DFT results

As measured, Si (Fd-3m) has a smallest direct gap of 3.4 eV (300 K).
Task: estimate the GFN1-xTB (tight binding) result for Si.
Answer: theoretical E_g^dir 1.198 eV

Q: What does GGA-PBEsol give for VMn (Pm-3m, #221)?
A: The elastic constant C44 is 93.87 GPa, the Poisson's ratio from the Hill-averaged bulk and shear moduli is 0.292, the longitudinal wave speed c_L in a polycrystal is 7.525 km s⁻¹, the transverse sound velocity v_t of the polycrystalline aggregate is 4.075 km s⁻¹ and the elastic-constant Debye temperature T_D is 601.3 K.

Task: estimate the GGA-PBE result for TaWCo4 (F-43m, #216) (spins ferromagnetic).
Answer: atomic volume 12.4 Å^3/atom

Task: estimate the GGA-PBEsol result for half-Heusler MgCuBi (F-43m).
Answer: density of states within about 0.2 eV of the Fermi energy 0.195 states/eV per atom, average v_F 7.737 10⁵ m/s, Voigt–Reuss–Hill shear modulus 32.65 GPa, aggregate Young's modulus Y (VRH) 83.85 GPa, elastic constant C11 100.5 GPa and elastic constant C12 46.89 GPa

Task: estimate the GGA-PBEsol result for TaVO5 (Pmc21, #26).
Answer: lattice parameter along the a axis 3.626 Å, cell length b 6.975 Å, c-axis length 6.517 Å, density 6.285 g/cm³ and avg. NN distance r_NN 1.813 Å

Task: estimate the MACE-MPA-0 (machine-learned potential) result for TiTaWVC2 (Pm, #6) (+2.25% uniaxial strain along [100], other dimensions held).
Answer: energy relative to the unstrained structure 7.791 meV atom⁻¹ and uniaxial normal stress (compression negative) 8.581 GPa

Task: estimate the GGA-PBEsol result for GaAl2P3 (P3m1, #156) (-1.5% biaxial strain in the (11-20) plane).
Answer: strain component in the direction normal to (11-20) 0.998 %

Q: What does GGA-PBEsol give for K2AgGaCl6 (Fm-3m, #225) (-1.5% biaxial strain in the (111) plane, other dimensions held)?
A: The theoretical E_g is 0.58 eV.

Task: estimate the r²SCAN result for LuNbO4 (P-4m2, #115).
Answer: atomic volume 11.2 Å^3/atom

Q: What does PET-MAD-S 1.6 (machine-learned potential) give for AgNaF2 (R-3m, #166)?
A: The Voigt–Reuss–Hill shear modulus is 10.61 GPa, the aggregate Young's modulus Y (VRH) is 30.02 GPa, the elastic constant C11 is 73.79 GPa, the elastic constant C12 is 40.38 GPa, the elastic constant C13 is 51.97 GPa and the elastic constant C33 is 111.7 GPa.

Task: estimate the LAK result for Cs2TaNbO6 (Fm-3m, #225) (remark: doubtful).
Answer: m_h* (harmonic average over directions) 1.511 mₑ

In experiments on MgCl2 (R-3m), the band gap is 9.2 eV.
Task: estimate the GGA-PBEsol result for MgCl2 (Pnnm, #58).
Answer: theoretical E_g^dir 4.826 eV